With r2SCAN, we obtain for CO2 in Fm-3m (at 4 GPa) (remark: doubtful: it includes the strain energy of another functional's geometry) a H − H(P42/mnm) of 3628 meV/atom.
Calculations on VNiSi in Pnma (-3% biaxial strain in the (010) plane) with r2SCAN yield a mean atomic volume of 11.7 Å³ per atom.